Calculated properties

At the HSE level, the (C<sub>N</sub> + Hf<sub>Al</sub>) complex in AlN (aluminum nitride) (charge +1, spin 1/2, about C3v symmetry, nucleus: Hf with 3 N at 2.02 to 2.03 Å and 1 C at 2.09 Å, part of the defect, 2.09 Å from the atom with the most spin) shows an integrated spin magnetization in the atom's Voronoi volume of 0.129 electrons, a s contribution to the site's PAW-sphere spin magnetisation of 0.009 electrons, a PAW-sphere p spin population of the atom of 0.013 electrons and a d-projected spin magnetization within the atom's PAW sphere of 0.114 electrons.